Computed values

PBEsol + SOC run on HfZnGaAl intermetallic (space group Pmmm, orthorhombic) finished: ħω_ph at 50% of cumulative ρ(77 K) = 15 meV
DFT-r2SCAN run on HgAg2SiS4 (space group Pmn21, orthorhombic) finished: frequency of the highest polar LO mode = 534 cm⁻¹
DFT-r2SCAN run on double perovskite BiYBa2O6 finished: energy above the convex hull = 7 meV/atom, cohesion energy = 5.42 eV atom⁻¹, volumetric mass density = 6.97 g/cm3, formation energy with SOC = -2.621 eV atom⁻¹
HSE06 + SOC run on TiO(SO4) (space group Pnma), holes finished: maximum PF/τ at room temperature = 18 ×10¹⁰ W/(m K² s), maximum PF/τ at 600 K = 28 ×10¹⁰ W/(m K² s), maximum PF/τ at 900 K = 33 ×10¹⁰ W/(m K² s)
DFT-r2SCAN run on Mn4Al11 intermetallic (space group P-1, triclinic) finished: one-dimensional r.m.s. amplitude of vibration of manganese atoms at 0 K = 0.039 angstrom, one-dimensional r.m.s. amplitude of vibration of aluminum atoms at 0 K = 0.052 angstrom
DFT-r2SCAN run on Cu2Ba2P2Te2O13 (space group C2/c, monoclinic) finished: vibrational free energy at 50 K = 72 meV/atom, vibrational free energy at 100 K = 70 meV/atom, vibrational free energy at 200 K = 58 meV/atom, vibrational free energy at 298 K = 39 meV/atom, vibrational free energy at 600 K = -55 meV/atom, vibrational free energy at 1000 K = -232 meV/atom
DFT-r2SCAN run on yttrium silver fluoride Y2AgF7 (space group R-3m, rhombohedral) finished: one-dimensional r.m.s. amplitude of vibration of silver atoms at 298 K = 0.124 angstrom, one-dimensional r.m.s. amplitude of vibration of yttrium atoms at 298 K = 0.081 angstrom, one-dimensional r.m.s. amplitude of vibration of fluorine atoms at 298 K = 0.126 angstrom
DFT-r2SCAN run on SrMg3P4O14 (space group P21/c, monoclinic) finished: one-dimensional r.m.s. amplitude of vibration of strontium atoms at 0 K = 0.042 angstrom, one-dimensional r.m.s. amplitude of vibration of magnesium atoms at 0 K = 0.051 angstrom, one-dimensional r.m.s. amplitude of vibration of phosphorus atoms at 0 K = 0.039 angstrom, one-dimensional r.m.s. amplitude of vibration of oxygen atoms at 0 K = 0.056 angstrom